First-principles data

| Compound | Method | Oxygen reduction reaction (ORR) overpotential [V] |
|---|---|---|
| Rh3Ag/Ru(0001) at −1% strain | RPBE with the computational hydrogen electrode | 1.22 |